Hf2CrFe3 (R-3m) was studied in r²SCAN, where its minimum Cr–Fe interatomic distance equals 2.49 Å and its minimum Hf–Fe interatomic distance equals 2.91 Å.
tetragonal Ti2MnCoPt2Al2 (#115) was studied in r²SCAN, where its minimum Co–Al interatomic distance equals 2.61 Å, its minimum Pt–Al interatomic distance equals 2.61 Å, its minimum Ti–Mn interatomic distance equals 2.61 Å and its minimum Ti–Pt interatomic distance equals 2.61 Å.
rhombohedral intermetallic Sc4CoNi2Pt (#166) was studied in r²SCAN, where its minimum Sc–Ni interatomic distance equals 2.70 Å, its minimum Sc–Co interatomic distance equals 2.71 Å and its minimum Sc–Pt interatomic distance equals 2.78 Å.
monoclinic intermetallic Ca3Zn3Al (#12) was studied in r²SCAN, where its minimum Zn–Al interatomic distance equals 2.58 Å, its NN Zn–Zn separation equals 2.58 Å and its minimum Ca–Zn interatomic distance equals 3.10 Å.
Ca3Pd3Ge2 (Pnma) was studied in r²SCAN, where its minimum Pd–Ge interatomic distance equals 2.47 Å and its minimum Ca–Pd interatomic distance equals 2.94 Å.
Within r²SCAN, tetragonal intermetallic Y4Ru3Au (#123) is found to have a minimum Y–Ru interatomic distance of 2.95 Å and a minimum Y–Au interatomic distance of 3.01 Å.
Within r²SCAN, cubic lanthanum magnesium telluride La6Mg23Te (#225) is found to have a NN Mg–Mg separation of 3.00 Å and a minimum La–Te interatomic distance of 3.21 Å.
W6Fe7 μ phase was studied in r²SCAN, where its NN Fe–Fe separation equals 2.37 Å, its NN W–W separation equals 2.50 Å and its minimum W–Fe interatomic distance equals 2.63 Å.
Within r²SCAN, rhombohedral Bi2(SO4)3 (#167) is found to have a minimum S–O interatomic distance of 1.47 Å and a minimum Bi–O interatomic distance of 2.30 Å.
Within r²SCAN, orthorhombic titanium iron silicide TiFeSi (#62) is found to have a minimum Fe–Si interatomic distance of 2.34 Å and a minimum Ti–Si interatomic distance of 2.56 Å.
triclinic C18H20MnN4O6S2 (#2) was studied in r2SCAN+rVV10, where its minimum Mn–O interatomic distance equals 2.10 Å.
Within r²SCAN, NbVRh (Imma) is found to have a NN V–V separation of 2.46 Å, a minimum V–Rh interatomic distance of 2.51 Å and a minimum Nb–V interatomic distance of 2.87 Å.
tetragonal strontium platinum copper germanide Sr2PtCu3Ge4 (#115) was studied in r²SCAN, where its minimum Cu–Ge interatomic distance equals 2.49 Å, its minimum Pt–Ge interatomic distance equals 2.51 Å and its minimum Sr–Cu interatomic distance equals 3.28 Å.
Within r²SCAN, trigonal intermetallic Sc2ZnGa3 (#156) is found to have a minimum Zn–Ga interatomic distance of 2.50 Å, a NN Ga–Ga separation of 2.52 Å, a minimum Sc–Zn interatomic distance of 2.84 Å and a minimum Sc–Ga interatomic distance of 2.86 Å.
monoclinic intermetallic Zr2Cu (#12) was studied in r²SCAN, where its NN Cu–Cu separation equals 2.50 Å and its minimum Zr–Cu interatomic distance equals 2.69 Å.
Within r2SCAN+rVV10, Ba3InO (Pm-3m) is found to have a minimum Ba–O interatomic distance of 2.74 Å and a minimum Ba–In interatomic distance of 3.87 Å.